Calculated properties

When ScCoH6 in R-3m, #166 is calculated with r²SCAN, the mean atomic volume is 6.4 Å³ per atom.

We ran r²SCAN on the (0 1 0) facet of Cr4AlB4 in Immm, #71 and found that its surface energy σ is 2.51 J/m^2.

When LaMo5ReSe2S6 in P1 is calculated with r²SCAN, the bulk modulus B is 80 GPa.

We ran r²SCAN on the (100) surface of Co17P8 in Fm-3m and found that its work function is 5.15 eV.

We ran r²SCAN on ordered Ba0.5Sr0.5C2 in Cmmm, #65 and found that its computed lowest direct bandgap is 2.13 eV.

When the (210) surface of PbHfO3 in I4/m is calculated with r²SCAN, the surface energy σ is 0.39 J/m^2.

We ran r²SCAN on Pt3Ga2 in R-3m, #166 and found that its enthalpy of formation is -0.62 eV atom⁻¹.

When CuZn2AlSe4 in I-42m, #121 is calculated with DD-RSH-CAM with spin-orbit coupling, the computed energy band gap is 2.91 eV.